Calculated properties

Sr2Ag (Pnnm, orthorhombic) | HISS (remark: without LO-TO splitting) | highest Γ-point phonon frequency 119 cm^-1
Y2PdAg (Fm-3m, cubic) | LDA | volume 21.1 Å3/atom
Ag2SbOF5 (Imm2) | PBEsol | calculated direct gap E_g,dir 1.170 eV
MgScNi (Cmcm, orthorhombic) | PBEsol | volume 17.0 Å3/atom
LaAgCuAl3 (P-6m2), on the lattice of LaAgCuZn3 | HSE06 | DOS near E_F (about ±0.2 eV) 0.230 states/eV per atom
rock-salt AgCl, uniaxially strained by +1.6% along [111], zero transverse strain | PET-OMAD-S (machine-learned potential) | E_strain 0.942 meV/atom | tension-positive uniaxial stress 0.951 GPa
SnPbS4 (P3m1, trigonal), 1/1 superlattice | vdW-DF-C09 (remark: doubtful: the gap is so narrow that the bands may be crossed or inverted) | calculated energy band gap 0.04 eV
NbRu3 (Pmm2), on the lattice of MoRu3 | HISS | calculated energy band gap 0.00 eV; vs experiment: unstrained NbRu3 (phase not stated): band gap = 0 eV (a metal, no gap)
TaMo8 (I4/mmm), at 3 GPa | PBEsol | frequency of the lowest Γ-point optical mode (negative values denote imaginary frequencies) 129.5 cm^-1
Hf2VMo2 (R-3m) | HSE06 | volume 17.4 Å3/atom
Au (Fm-3m, cubic), uniaxial [110] strain of +3% | AM05 | DOS near E_F (about ±0.2 eV) 0.283 states/eV per atom | average electron speed at the Fermi level 13.42 10⁵ m/s | Drude plasma energy ħω_p averaged over directions 8.956 eV | direction-averaged resistivity scaling figure of merit (ρ_0λ) 8.351 10⁻¹⁶ Ω m² | tension-positive uniaxial stress 2.341 GPa; vs experiment: unstrained Au (Fm-3m): plasma energy = 8.6 eV (Drude fit to optical data)
SiSSe (C2/m, monoclinic), -3% biaxial strain parallel to (001) | r²SCAN+D3(BJ) | calculated direct gap E_g,dir 2.771 eV
Ni3Al2Sn (P-3m1) | optB88-vdW (remark: doubtful: it includes the strain energy of another functional's geometry) | enthalpy of formation -0.34 eV atom⁻¹
La4Pd3O8 (I4/mmm, tetragonal), under biaxial strain of +1.6% in the (001) plane, other dimensions fixed | MACE-MPA-0 (machine-learned potential) | E_strain 9.343 meV/atom | average of the two in-plane principal stresses (tension taken as positive) 6.048 GPa
Ni3SnN (Pm-3m, cubic), +3% biaxial strain parallel to (111) | r2SCAN | DOS near E_F (about ±0.2 eV) 0.640 states/eV per atom | E_strain 11.14 meV/atom | average of the two in-plane principal stresses (tension taken as positive) 5.263 GPa
delta-Pd2Al3, +2% biaxial strain parallel to (11-20) | EAM (force field) | frequency of the lowest Γ-point optical mode (negative values denote imaginary frequencies) 93.96 cm^-1
GeSi4 (I-4m2, tetragonal) | SCAN | calculated direct gap E_g,dir 0.730 eV
CaSn4 (I4/mmm, tetragonal) | PBEsol | enthalpy of formation -0.18 eV atom⁻¹
NiCoO2 (R-3m) | r2SCAN (remark: doubtful: a missing or small moment may come from starting with too little spin, or none) | DOS near E_F (about ±0.2 eV) 0.202 states/eV per atom | average electron speed at the Fermi level 4.105 10⁵ m/s
Al3B2P3As2 (R3m, rhombohedral), under biaxial strain of +1.5% in the (0001) plane, other dimensions fixed | MACE-MPA-0 (machine-learned potential) | E_strain 5.628 meV/atom | average of the two in-plane principal stresses (tension taken as positive) 3.222 GPa
Pt2CuAl (P4/mmm, tetragonal) | M06-SX | calculated energy band gap 0.00 eV
MgIn2SeS2Te (P1, triclinic), lattice parameters set to MgGa2SeS2Te values | SOGGA11-X | calculated energy band gap 4.04 eV
Ca2AlCoO5 (P1, triclinic) | HSE06 (remark: not the ground state) | calculated energy band gap 2.53 eV
LaFe2Ga2 (I4/mmm, tetragonal) | PBEsol | DOS near E_F (about ±0.2 eV) 0.655 states/eV per atom | spin polarization near E_F -10.15 % | highest spin magnetic moment among all atomic sites 1.974 μ_B